1. Si4O5N2 on Si(001), Si atom (bonded to 1 O at 1.65 Å, 2 N at 1.75 to 1.80 Å and 1 Si at 2.48 Å; 1.4 Å from the defect's centre; 3.8 Å into the amorphous Si4O5N2 from the interface) at an O vacancy (charge 0; 4.2 Å into the amorphous Si4O5N2 from the interface) in a stack: HSE06 ΔSCF (remark: atoms' shifts narrowly missed their lab check; one small model of the interface; the frozen core made Si's shifts 12% too large in test molecules; includes this model's interface dipole) Si 2p core-level shift relative to the mean binding energy inside defect-free Si 3.18 eV
2. wurtzite gallium mononitride (#186), F–B defect pair (Fᵢ–B_Ga), charge -1, C3v symmetry, local vibrational mode: the 7th highest of 7, in a phonon gap: r2SCAN (remark: its lab check passed, but had no case like this) ¹¹B→¹⁰B isotope shift of the harmonic frequency for the defect's B atom 2.5 cm⁻¹, harmonic ¹⁴N → ¹⁵N isotope shift for an N atom 2.16 Å from the defect F atom -1.5 cm⁻¹